Simulation summary

formula  symmetry  system  method  remark  surface formation energy [J/m²]
Te  Pm-3m, no. 221  (001) facet, 6.5 Å slab  HSE06  doubtful: it includes the strain energy of another functional's geometry  0.28